At the PBE level, In3NAs2 [Imm2] shows a volume of 24.6 Å³/atom.